Relaxed structures from a DFT study of N on O's site near the interface of Al2O3 on Al0.25Ga0.75N(0001)

They can include metastable forms and reference structures, such as a clean host or a free molecule. Learned potentials proposed many of the starting structures, and made any amorphous part.

A periodic cell (Al71Ga56H4N76O78, charge +3, net moment 2 μB), relaxed in r2SCAN:
285
Lattice="11.4785 0 0 -0.4415 11.47 0 -0.3357 -0.4538 23.5157" pbc="T T T"
N 3.513 0.886 0.026
N 5.592 3.187 0.046
N 2.54 4.002 0.122
N 10.957 4.79 0.118
N 7.852 5.504 0.069
N 4.739 6.32 0.15
N 0.83 10.086 0.067
N 0.364 1.681 0.188
N 8.731 2.401 0.164
N 3.998 9.323 0.221
N 6.543 0.165 0.318
N 1.751 7.081 0.275
N 10.046 7.834 0.349
N 6.947 8.596 0.346
N 9.1 10.902 0.272
Al 5.187 1.467 0.737
Ga 2.191 2.175 0.719
Ga 7.361 3.719 0.693
Ga 4.33 4.487 0.744
Ga 2.593 10.617 0.748
Ga 10.485 3.001 0.752
Ga 1.228 5.257 0.802
Ga 9.584 5.994 0.826
Ga 6.54 6.73 0.837
Al 3.504 7.582 0.827
Ga 10.952 11.334 0.77
Al 8.295 0.712 0.869
Ga 0.372 8.35 0.851
Al 5.665 9.861 0.909
Ga 8.723 9.112 0.957
N 5.181 1.399 2.679
N 2.158 2.167 2.695
N 10.519 2.97 2.707
N 7.404 3.729 2.691
N 4.322 4.503 2.708
N 3.411 7.561 2.721
N 2.564 10.664 2.712
N 10.948 11.37 2.726
N 8.25 0.678 2.754
N 1.244 5.305 2.754
N 9.618 6.012 2.774
N 6.528 6.789 2.769
N 0.402 8.306 2.792
N 5.661 9.9 2.779
N 8.742 9.095 2.856
Al 3.451 0.929 3.332
Ga 0.372 1.692 3.347
Ga 5.641 3.196 3.318
Ga 2.554 3.971 3.332
Al 6.512 0.191 3.355
Ga 8.741 2.468 3.355
Ga 10.96 4.74 3.385
Ga 7.845 5.493 3.38
Ga 4.751 6.284 3.367
Al 1.694 7.045 3.37
Ga 10.087 7.802 3.398
Ga 6.96 8.583 3.419
Ga 3.872 9.363 3.36
Ga 0.815 10.119 3.384
Ga 9.177 10.902 3.409
N 3.409 0.9 5.249
N 6.525 0.184 5.251
N 0.314 1.724 5.307
N 8.783 2.478 5.314
N 5.646 3.219 5.276
N 2.545 3.981 5.284
N 10.929 4.709 5.34
N 7.818 5.545 5.324
N 4.794 6.317 5.318
N 1.665 7.039 5.269
N 10.04 7.838 5.342
N 3.841 9.389 5.305
N 0.827 10.131 5.334
N 6.991 8.566 5.367
N 9.175 10.848 5.355
Ga 8.284 0.685 5.936
Ga 5.176 1.433 5.901
Ga 2.101 2.196 5.934
Al 10.504 2.963 5.947
Ga 7.415 3.738 5.923
Ga 4.316 4.51 5.89
Ga 1.221 5.261 5.946
Ga 9.61 6.031 5.932
Al 6.532 6.811 5.915
Ga 3.421 7.588 5.916
Ga 0.348 8.334 5.937
Al 8.738 9.091 5.934
Ga 5.632 9.874 5.922
Al 2.551 10.638 5.922
Ga -0.087 -0.077 5.961
N 4.266 4.494 7.829
N 6.536 6.809 7.802
N 8.758 9.103 7.83
N 2.571 10.613 7.822
N -0.058 -0.044 7.919
N 8.282 0.708 7.894
N 5.168 1.446 7.851
N 2.064 2.234 7.912
N 10.496 2.916 7.86
N 7.442 3.707 7.876
N 1.241 5.229 7.92
N 9.617 6.022 7.875
N 3.417 7.626 7.862
N 0.342 8.321 7.886
N 5.582 9.876 7.874
Ga 5.632 3.234 8.43
Ga 4.75 6.306 8.387
Ga 6.97 8.621 8.435
Ga 6.502 0.191 8.514
Ga 3.403 0.927 8.497
Al 0.335 1.702 8.519
Al 8.75 2.45 8.46
Al 2.563 3.978 8.469
Ga 10.902 4.73 8.515
Ga 7.845 5.529 8.476
Ga 1.666 7.051 8.501
Ga 10.055 7.801 8.517
Al 3.849 9.374 8.473
Ga 0.814 10.1 8.521
Ga 9.194 10.888 8.498
N 8.773 2.466 10.346
N 4.743 6.292 10.296
N 5.61 3.273 10.369
N 2.631 3.999 10.386
N 7.809 5.549 10.442
N 6.948 8.693 10.37
N 3.838 9.398 10.373
N 6.455 0.195 10.493
N 3.381 0.902 10.471
N 0.309 1.711 10.465
N 10.85 4.718 10.501
N 1.653 7.025 10.476
N 10.05 7.775 10.477
N 0.854 10.059 10.485
N 9.213 10.892 10.451
Ga 7.411 3.718 10.901
Al 4.373 4.574 10.927
Ga 1.21 5.206 10.916
Ga 6.466 6.867 10.911
Ga 5.127 1.525 11.037
Ga 2.096 2.235 11.02
Al 10.454 2.94 11.018
Ga 3.451 7.574 10.969
Ga 8.743 9.122 11.012
Al 5.588 9.877 10.976
Ga -0.048 -0.139 11.114
Ga 8.278 0.688 11.067
Ga 0.334 8.279 11.125
Al 2.554 10.614 11.101
Ga 9.518 6.041 11.219
H 8.341 0.728 12.605
O 4.732 4.77 12.665
O 6.456 7.335 12.689
O 5.314 9.766 12.709
O 7.384 3.397 12.76
O 1.095 4.997 12.772
O 3.678 7.315 12.783
O 4.771 2.099 12.877
O 10.428 2.959 12.858
O 9.026 8.957 12.875
O -0.19 10.846 12.922
O 2.621 10.857 12.898
O 1.904 2.411 12.958
O 8.943 6.215 13.115
O 0.185 7.957 13.074
Al 5.723 3.508 13.526
Al 7.971 7.672 13.483
Al 0.557 3.465 13.613
Al 5.101 8.118 13.642
Al 8.822 2.871 13.725
Al 3.804 5.814 13.845
Al 0.737 6.414 13.802
Al 10.651 9.389 13.81
Al 4.193 10.651 13.76
Al 3.354 2.269 13.98
Al 1.627 -0.145 14.155
O 5.542 0.336 14.728
O 8.619 1.299 14.662
O 10.973 5.564 14.693
O 2.254 6.193 14.74
O 3.968 3.809 14.79
O 5.011 6.622 14.812
O 4.155 9.232 14.799
Al 9.185 5.753 14.921
O 7.039 8.342 14.928
O 3.09 0.841 15.022
O 0.406 0.942 14.974
O 9.563 10.244 15.007
O 6.496 2.994 15.089
O 8.992 3.929 15.076
O 0.823 9.852 15.116
Al 6.931 1.256 15.24
Al 10.159 0.484 15.251
O 0.796 3.445 15.363
O 7.438 5.76 15.532
O 9.451 7.689 15.498
Al 8.375 9.195 15.809
Al 6.286 7.016 16.01
Al 7.447 4.103 16.227
Al 4.543 0.729 16.313
Al -0.212 4.701 16.292
Al 0.556 1.972 16.542
Al 2.203 6.434 16.487
Al 3.914 9.038 16.488
Al 4.286 3.973 16.558
O 2.369 8.177 16.739
O 10.326 1.3 16.769
Al 1.03 9.375 16.782
O 6.344 1.093 16.892
O 9.685 5.554 16.887
O 0.518 6.272 16.916
O 7.606 10.291 16.869
Al 10.379 7.205 17.019
O 4.966 7.758 17.045
O 3.987 2.304 17.094
O 5.866 4.5 17.247
O 3.135 5.166 17.307
O -0.568 8.89 17.326
O 3.952 10.655 17.252
O -0.175 3.42 17.556
O 7.385 7.492 17.648
O 8.408 3.622 17.709
Al 7.321 0.038 17.838
O 1.588 1.344 17.922
Al 9.564 2.325 17.97
O 1.65 9.886 18.418
O 8.518 1 18.633
Al 9.05 5.19 18.573
Al 3.323 2.246 18.76
O 9.894 7.15 18.82
Al 4.966 7.501 18.773
N 6.798 7.888 18.792
Al 10.381 9.26 19.001
Al 1.585 -0.014 19.124
Al 5.89 4.534 19.085
O 5.94 10.626 19.093
O 2.12 3.568 19.218
Al 4.13 10.585 19.213
O -0.566 10.99 19.159
Al 0.272 3.365 19.343
Al 2.894 5.209 19.272
O 4.618 5.89 19.344
O 1.691 6.58 19.341
O 3.795 8.726 19.274
O 8.819 9.999 19.441
O 3.448 0.562 19.451
O 10.541 2.073 19.488
O 4.808 3.171 19.53
O 10.633 4.843 19.53
Al 1.982 8.403 19.532
Al 9.88 0.383 19.604
O 7.533 5.127 19.599
Al 7.199 9.502 19.605
Al -0.138 6.574 19.771
O 0.184 8.47 20.004
O 1.627 -0.331 21.035
O 6.709 1.971 21.246
O 0.555 3.523 21.22
O 3.034 5.059 21.182
O 4.022 10.559 21.177
O 9.276 0.511 21.312
Al 5.225 2.833 21.418
O 5.802 4.656 21.401
O 2.129 8.579 21.351
O 7.197 9.498 21.388
O 3.423 2.211 21.455
O 8.928 3.755 21.484
Al 7.591 5.029 21.524
O 10.822 6.283 21.492
O 5.02 7.596 21.47
Al 3.215 0.389 21.568
O 7.998 6.866 21.579
Al 0.528 9.516 21.644
Al 10.59 4.445 21.714
O 10.056 9.165 21.67
Al 8.331 2.02 21.783
Al 2.247 3.554 21.755
Al 4.505 5.829 21.78
Al 3.759 8.941 21.865
Al 8.723 10.33 21.941
Al 9.64 7.457 22.043
Al 6.682 7.968 22.059
H 0.022 1.216 22.682
H 6.208 -0.302 22.806
H 1.385 6.646 22.769

A periodic cell (Al71Ga56H4N76O78, charge +1), relaxed in r2SCAN:
285
Lattice="11.4785 0 0 -0.4415 11.47 0 -0.3357 -0.4538 23.5157" pbc="T T T"
N 3.522 0.891 0.019
N 5.6 3.189 0.041
N 0.822 10.078 0.037
N 8.741 2.393 0.148
N 2.55 4.01 0.114
N 10.964 4.793 0.119
N 7.863 5.504 0.064
N 4.746 6.327 0.142
N 0.374 1.683 0.183
N 3.998 9.32 0.211
N 6.551 0.165 0.313
N 1.755 7.081 0.27
N 10.052 7.842 0.327
N 6.956 8.607 0.322
N 9.109 10.903 0.281
Al 5.194 1.472 0.738
Ga 2.201 2.184 0.717
Ga 7.373 3.718 0.69
Ga 4.342 4.487 0.745
Ga 2.592 10.618 0.735
Ga 10.491 3.002 0.751
Ga 1.236 5.255 0.807
Ga 9.59 5.995 0.823
Ga 6.549 6.733 0.826
Al 3.508 7.579 0.826
Ga 0.376 8.348 0.848
Ga 10.966 11.337 0.772
Al 8.301 0.715 0.874
Al 5.668 9.86 0.902
Ga 8.728 9.106 0.958
N 5.184 1.399 2.675
N 2.162 2.17 2.691
N 10.523 2.969 2.703
N 7.41 3.729 2.687
N 4.325 4.504 2.708
N 3.409 7.563 2.718
N 2.562 10.665 2.7
N 10.952 11.37 2.723
N 8.251 0.679 2.753
N 1.246 5.306 2.756
N 9.62 6.016 2.771
N 6.529 6.794 2.76
N 0.402 8.307 2.787
N 5.662 9.902 2.772
N 8.744 9.095 2.853
Al 3.451 0.931 3.328
Ga 0.373 1.696 3.346
Ga 5.645 3.204 3.317
Ga 2.558 3.978 3.336
Al 6.513 0.193 3.354
Ga 8.743 2.474 3.356
Ga 10.959 4.745 3.385
Ga 7.844 5.498 3.376
Ga 4.752 6.287 3.365
Al 1.692 7.047 3.372
Ga 10.086 7.802 3.403
Ga 6.959 8.584 3.419
Ga 3.869 9.365 3.357
Ga 0.814 10.119 3.386
Ga 9.177 10.902 3.41
N 6.526 0.182 5.25
N 3.407 0.895 5.247
N 0.313 1.72 5.308
N 8.785 2.476 5.316
N 5.647 3.218 5.276
N 2.545 3.978 5.29
N 10.928 4.706 5.344
N 7.816 5.546 5.324
N 4.795 6.317 5.318
N 1.665 7.039 5.271
N 10.039 7.837 5.347
N 3.838 9.389 5.304
N 0.826 10.13 5.335
N 6.991 8.564 5.367
N 9.176 10.843 5.357
Ga 8.287 0.682 5.939
Ga 5.176 1.431 5.901
Ga 2.099 2.191 5.937
Ga 7.417 3.734 5.922
Ga 4.319 4.505 5.89
Ga 1.223 5.256 5.947
Ga 9.61 6.026 5.936
Al 6.533 6.807 5.917
Ga 3.425 7.583 5.92
Ga 0.349 8.331 5.943
Al 8.739 9.088 5.94
Ga 5.633 9.871 5.922
Al 2.549 10.634 5.927
Ga -0.086 -0.08 5.968
Al 10.506 2.958 5.95
N 4.265 4.493 7.831
N 6.534 6.808 7.805
N 8.753 9.1 7.837
N 2.56 10.608 7.829
N -0.064 -0.051 7.929
N 8.281 0.705 7.898
N 5.157 1.443 7.852
N 2.053 2.227 7.918
N 10.495 2.908 7.865
N 7.437 3.702 7.876
N 1.243 5.227 7.925
N 9.615 6.017 7.882
N 3.421 7.625 7.871
N 0.338 8.322 7.894
N 5.579 9.875 7.873
Ga 5.626 3.231 8.434
Ga 4.752 6.301 8.4
Ga 6.964 8.622 8.444
Ga 6.496 0.193 8.512
Ga 3.391 0.925 8.509
Al 0.326 1.69 8.543
Al 8.745 2.45 8.467
Al 2.563 3.969 8.47
Ga 10.902 4.722 8.518
Ga 7.839 5.524 8.48
Ga 1.664 7.054 8.505
Ga 10.051 7.798 8.528
Al 3.847 9.379 8.474
Ga 0.802 10.098 8.548
Ga 9.189 10.884 8.516
N 4.753 6.281 10.317
N 8.767 2.469 10.351
N 5.598 3.262 10.37
N 2.635 3.981 10.38
N 7.804 5.539 10.441
N 6.939 8.699 10.379
N 3.838 9.409 10.375
N 6.448 0.201 10.485
N 3.359 0.895 10.483
N 0.291 1.684 10.493
N 10.861 4.704 10.504
N 1.659 7.032 10.478
N 10.045 7.768 10.488
N 0.837 10.052 10.521
N 9.199 10.883 10.47
Ga 7.394 3.712 10.921
Al 4.371 4.557 10.948
Ga 1.225 5.203 10.895
Ga 6.482 6.868 10.938
Ga 5.11 1.516 11.041
Al 10.446 2.929 11.046
Ga 3.461 7.583 10.952
Ga 8.738 9.113 11.043
Al 5.585 9.894 10.985
Ga 8.268 0.692 11.072
Ga 2.071 2.232 11.057
Al 2.542 10.607 11.118
Ga -0.076 -0.177 11.198
Ga 9.521 6.021 11.209
Ga 0.326 8.267 11.169
H 8.316 0.739 12.609
O 4.718 4.728 12.696
O 1.195 5.003 12.736
O 6.542 7.371 12.706
O 5.315 9.839 12.726
O 7.331 3.36 12.759
O 3.756 7.384 12.762
O 4.719 2.025 12.878
O 10.395 2.965 12.872
O 9.042 8.959 12.894
O 2.584 10.823 12.919
O 1.843 2.425 12.983
O -0.281 10.738 13.01
O 8.97 6.164 13.078
O 0.201 7.892 13.088
Al 5.685 3.4 13.605
Al 8.066 7.661 13.554
Al 5.188 8.188 13.641
Al 8.756 2.808 13.741
Al 0.492 3.568 13.661
Al 3.878 5.903 13.786
Al 0.793 6.376 13.791
Al 4.17 10.696 13.806
Al 3.292 2.218 13.989
Al 10.555 9.211 14.007
Al 1.558 -0.242 14.173
O -0.404 5.304 14.57
O 8.654 1.255 14.663
O 2.333 6.187 14.714
O 5.512 0.348 14.829
O 4.061 3.664 14.817
O 5.088 6.655 14.775
O 4.178 9.243 14.813
Al 9.275 5.695 14.856
O 7.039 8.438 14.878
O 3.044 0.778 15.03
O 8.983 3.916 15.048
O 0.374 0.824 15.059
O 6.603 2.889 15.097
O 0.775 9.751 15.142
O 9.711 7.577 15.212
O 9.442 10.141 15.236
Al 10.116 0.409 15.32
Al 7.009 1.047 15.448
O 0.862 3.349 15.401
O 7.502 5.812 15.566
Al 6.351 7.099 15.981
Al 7.986 9.442 16.026
Al 7.458 4.094 16.183
Al 4.476 0.775 16.348
Al -0.147 4.654 16.286
Al 2.263 6.438 16.462
Al 3.935 9.036 16.501
O 7.249 10.965 16.471
Al 0.55 1.903 16.566
Al 4.284 3.933 16.572
O 10.303 1.258 16.835
O 9.751 5.549 16.816
O 0.556 6.272 16.788
O 2.392 8.175 16.76
Al 1.039 9.347 16.813
Al 10.392 7.215 16.901
O 6.125 1.325 17.044
O 4.968 7.716 17.012
O 3.814 2.321 17.123
O 5.875 4.471 17.223
O 3.155 5.162 17.301
O 7.455 8.098 17.293
O -0.556 8.86 17.338
O 3.934 10.655 17.266
O -0.18 3.396 17.561
O 8.438 3.666 17.675
Al 7.145 0.309 17.968
O 1.518 1.309 17.991
Al 9.586 2.376 17.981
O 1.654 9.879 18.442
Al 9.075 5.23 18.536
O 8.47 1.12 18.687
Al 5.113 7.537 18.744
N 6.92 7.924 18.749
Al 3.328 2.261 18.826
O 9.887 7.107 18.755
Al 10.331 9.22 18.995
Al 5.915 4.55 19.053
O 8.737 10.059 19.137
O 5.915 10.709 19.119
Al 1.559 -0.036 19.167
O 2.127 3.587 19.233
Al 4.104 10.569 19.203
Al 0.289 3.35 19.348
Al 2.936 5.225 19.251
O 4.665 5.924 19.327
O 1.691 6.563 19.299
O 3.828 8.706 19.25
O -0.583 10.931 19.254
O 3.443 0.561 19.473
O 10.556 2.06 19.501
O 4.818 3.198 19.531
O 10.653 4.834 19.503
Al 2.005 8.372 19.509
Al 9.856 0.378 19.554
O 7.563 5.091 19.592
Al 7.162 9.516 19.556
Al -0.14 6.559 19.739
O 0.177 8.433 19.984
O 1.639 -0.337 21.055
O 6.715 1.97 21.226
O 0.563 3.527 21.225
O 3.053 5.079 21.168
O 4.021 10.548 21.177
O 9.257 0.481 21.274
O 2.135 8.564 21.325
O 7.238 9.504 21.343
O 3.431 2.223 21.438
Al 5.245 2.848 21.432
O 5.818 4.662 21.411
O 8.944 3.744 21.483
Al 7.606 5.023 21.507
O 10.814 6.277 21.467
O 5.04 7.606 21.463
Al 3.23 0.392 21.565
O 8.003 6.855 21.576
O 10.011 9.169 21.579
Al 0.529 9.505 21.612
Al 2.26 3.574 21.749
Al 10.597 4.441 21.723
Al 8.336 2.011 21.765
Al 4.527 5.84 21.773
Al 3.762 8.931 21.855
Al 9.636 7.454 22.021
Al 6.704 7.979 22.032
Al 8.715 10.341 21.97
H 0.035 1.216 22.677
H 6.214 -0.295 22.802
H 1.389 6.644 22.765

A periodic cell (Al71Ga56H4N76O78, charge +1), relaxed in r2SCAN:
285
Lattice="11.4785 0 0 -0.4415 11.47 0 -0.3357 -0.4538 23.5157" pbc="T T T"
N 3.49 0.89 0.012
N 5.576 3.182 0.038
N 2.528 4.005 0.12
N 10.947 4.799 0.108
N 7.842 5.494 0.075
N 0.807 10.096 0.066
N 0.356 1.688 0.197
N 8.723 2.403 0.155
N 4.717 6.306 0.175
N 6.937 8.588 0.211
N 3.955 9.335 0.249
N 6.538 0.168 0.319
N 1.739 7.086 0.277
N 10.056 7.847 0.346
N 9.121 10.927 0.341
Al 5.173 1.46 0.721
Ga 2.182 2.183 0.719
Ga 10.475 3.012 0.747
Ga 7.346 3.719 0.686
Ga 4.321 4.474 0.749
Ga 1.217 5.261 0.799
Ga 9.572 6.004 0.81
Ga 6.539 6.761 0.785
Al 3.489 7.58 0.834
Ga 2.567 10.631 0.756
Ga 10.962 11.345 0.809
Al 8.284 0.723 0.883
Ga 0.367 8.361 0.861
Ga 8.682 9.098 0.912
Al 5.673 9.84 0.859
N 5.17 1.396 2.67
N 2.152 2.172 2.696
N 10.514 2.973 2.704
N 7.396 3.727 2.688
N 4.315 4.498 2.714
N 6.521 6.798 2.74
N 3.4 7.561 2.725
N 5.661 9.894 2.747
N 2.554 10.67 2.719
N 8.24 0.685 2.762
N 1.237 5.307 2.754
N 9.611 6.015 2.766
N 0.398 8.31 2.801
N 8.728 9.093 2.827
N 10.951 11.375 2.753
Al 6.501 0.186 3.338
Al 3.443 0.934 3.333
Ga 5.634 3.194 3.313
Ga 2.546 3.977 3.334
Ga 3.87 9.365 3.344
Ga 0.366 1.702 3.353
Ga 8.735 2.476 3.353
Ga 10.95 4.747 3.38
Ga 7.832 5.501 3.357
Ga 4.75 6.286 3.351
Al 1.685 7.046 3.374
Ga 10.073 7.807 3.384
Ga 6.952 8.581 3.403
Ga 0.811 10.119 3.398
Ga 9.166 10.896 3.393
N 6.52 0.18 5.239
N 3.405 0.897 5.25
N 0.313 1.723 5.312
N 8.784 2.477 5.313
N 5.644 3.215 5.274
N 2.545 3.977 5.288
N 10.929 4.706 5.34
N 7.812 5.544 5.311
N 4.795 6.315 5.307
N 1.666 7.036 5.272
N 10.037 7.837 5.335
N 3.839 9.387 5.296
N 0.827 10.127 5.344
N 9.173 10.841 5.346
N 6.989 8.562 5.356
Ga 8.284 0.682 5.922
Ga 5.174 1.431 5.898
Ga 2.099 2.192 5.942
Al 10.505 2.959 5.948
Ga 7.414 3.733 5.914
Ga 4.318 4.508 5.887
Ga 1.223 5.256 5.949
Ga 9.607 6.026 5.92
Al 6.53 6.807 5.906
Ga 3.428 7.583 5.915
Ga 0.348 8.328 5.937
Al 8.734 9.088 5.927
Ga 5.632 9.87 5.911
Al 2.552 10.634 5.924
Ga 11.39 -0.079 5.96
N 5.162 1.443 7.848
N 4.271 4.493 7.827
N 6.536 6.804 7.794
N 8.757 9.095 7.826
N 2.569 10.606 7.823
N -0.055 -0.053 7.919
N 8.288 0.702 7.882
N 2.061 2.226 7.919
N 10.5 2.902 7.859
N 7.441 3.696 7.868
N 1.253 5.224 7.922
N 9.62 6.01 7.862
N 3.434 7.621 7.865
N 0.35 8.314 7.885
N 5.588 9.873 7.86
Ga 5.63 3.233 8.437
Ga 4.76 6.296 8.41
Ga 6.965 8.614 8.438
Ga 6.503 0.191 8.496
Ga 3.397 0.92 8.51
Al 0.335 1.688 8.543
Al 8.752 2.446 8.462
Al 2.574 3.967 8.477
Ga 10.909 4.717 8.507
Ga 7.842 5.52 8.467
Ga 1.681 7.05 8.506
Ga 10.061 7.79 8.507
Al 3.857 9.376 8.47
Ga 0.812 10.093 8.537
Ga 9.198 10.882 8.495
N 8.776 2.458 10.349
N 4.769 6.276 10.326
N 5.605 3.267 10.371
N 2.653 3.978 10.386
N 7.814 5.531 10.415
N 6.941 8.693 10.37
N 3.856 9.413 10.364
N 9.22 10.877 10.444
N 6.462 0.203 10.461
N 3.368 0.889 10.478
N 0.304 1.68 10.491
N 10.875 4.693 10.476
N 1.692 7.027 10.477
N 10.063 7.755 10.453
N 0.852 10.042 10.501
Ga 7.404 3.711 10.917
Ga 1.235 5.197 10.89
Ga 5.121 1.514 11.03
Al 10.459 2.927 11.048
Al 4.383 4.559 10.98
Ga 6.503 6.859 10.955
Ga 3.494 7.596 10.968
Ga 8.747 9.103 11.002
Al 5.596 9.902 10.986
Ga 8.278 0.678 11.052
Ga 2.085 2.228 11.067
Ga 0.34 8.255 11.147
Al 2.554 10.598 11.113
Ga -0.057 -0.183 11.185
Ga 9.541 6.004 11.177
H 8.326 0.641 12.594
O 7.338 3.358 12.749
O 4.741 4.76 12.737
O 1.158 4.991 12.719
O 6.602 7.341 12.717
O 5.342 9.898 12.724
O 4.733 2.025 12.847
O 3.868 7.47 12.768
O 9.07 8.957 12.821
O 10.403 2.975 12.871
O 2.591 10.786 12.907
O 1.867 2.425 12.985
O 9.003 6.102 13.007
O 0.227 7.877 13.046
O -0.247 10.73 12.986
Al 5.689 3.39 13.624
Al 8.158 7.643 13.557
Al 0.51 3.563 13.669
Al 5.316 8.278 13.687
Al 8.76 2.853 13.752
Al 3.976 6.02 13.791
Al 0.827 6.373 13.782
Al 4.171 10.726 13.822
Al 10.576 9.198 13.948
Al 3.315 2.172 13.984
Al 1.139 11.164 14.188
O 8.677 1.266 14.595
O -0.372 5.351 14.596
O 2.397 6.172 14.648
O 5.537 0.395 14.811
O 4.139 3.552 14.834
Al 9.325 5.694 14.8
O 6.963 8.55 14.754
O 4.234 9.294 14.85
O 5.103 6.755 14.892
O 3.086 0.7 14.998
O 9.585 7.594 14.991
O 0.428 0.804 15.054
O 6.682 2.91 15.084
O 9.029 3.939 15.067
O 0.736 9.655 15.118
O 9.465 10.188 15.115
Al 10.157 0.443 15.25
Al 7.036 1.081 15.432
O 0.856 3.356 15.402
O 7.518 5.837 15.517
Al 7.993 9.538 15.848
Al 6.495 7.215 15.991
Al 7.488 4.131 16.188
Al 4.502 0.759 16.349
Al -0.122 4.74 16.33
Al 2.337 6.359 16.415
O 7.26 11.008 16.413
Al 0.541 1.93 16.548
Al 4.01 9.034 16.538
Al 4.335 3.875 16.578
O 2.495 8.108 16.726
O 10.288 1.292 16.765
O 9.736 5.687 16.822
Al 0.973 9.122 16.773
O 0.721 6.151 16.875
Al 9.645 7.469 16.912
O 6.142 1.342 17.032
O 7.973 8.155 16.987
O 3.807 2.277 17.124
O 5.915 4.433 17.23
O 5.279 7.926 17.177
O 3.246 5.122 17.281
O 10.789 8.786 17.302
O 3.943 10.662 17.287
O -0.22 3.413 17.552
O 8.472 3.703 17.68
Al 7.148 0.294 17.935
O 1.495 1.325 17.984
Al 9.597 2.383 17.953
O 1.557 9.813 18.361
Al 9.075 5.249 18.556
O 8.476 1.104 18.655
Al 3.262 2.234 18.804
O 9.718 7.118 18.867
Al 5.022 7.541 18.88
Al 10.254 9.207 18.981
Al 1.502 -0.078 19.095
Al 5.873 4.544 19.055
O 5.878 10.736 19.106
O 2.094 3.586 19.207
Al 2.887 5.219 19.233
O 3.73 8.724 19.246
O 8.657 10.014 19.246
Al 4.067 10.572 19.203
O -0.652 10.922 19.175
Al 0.266 3.356 19.334
O 4.598 5.891 19.311
O 1.668 6.568 19.352
O 3.381 0.53 19.464
O 10.544 2.06 19.481
O 4.792 3.171 19.529
O 10.632 4.842 19.51
Al 1.931 8.372 19.521
Al 9.832 0.391 19.571
O 7.518 5.143 19.569
Al -0.188 6.578 19.694
Al 7.068 9.628 19.767
N 6.461 7.93 19.872
O 0.107 8.437 19.956
O 1.566 -0.336 21.018
O 6.707 1.986 21.23
O 0.536 3.512 21.218
O 3.019 5.044 21.174
O 3.971 10.543 21.182
O 9.294 0.533 21.302
O 2.045 8.594 21.343
O 3.396 2.208 21.43
Al 5.217 2.845 21.402
O 5.791 4.676 21.407
Al 3.169 0.384 21.538
O 8.924 3.767 21.469
Al 7.589 5.046 21.509
O 10.848 6.29 21.466
O 7.213 9.704 21.545
O 8.07 6.82 21.646
O 4.839 7.591 21.609
O 10.021 9.2 21.638
Al 0.468 9.525 21.626
Al 10.589 4.466 21.698
Al 8.329 2.037 21.771
Al 2.227 3.555 21.75
Al 4.464 5.816 21.805
Al 6.68 7.98 21.802
Al 3.664 8.947 21.898
Al 9.667 7.459 22.035
Al 8.748 10.401 22.036
H 0.013 1.211 22.69
H 6.238 -0.307 22.808
H 1.36 6.655 22.772
